Simulation summary

Q: What does PBE give for ThCr2Si2-type LaPd₂As₂ (biaxial ε_∥ = +2%, (001) plane)?
A: The calculated VBM–CBM gap is 0.00 eV.
Experiment gives unstrained LaPd2As2 (ThCr2Si2 type, collapsed tetragonal, I4/mmm) a band gap of 0 eV (a metal, no gap).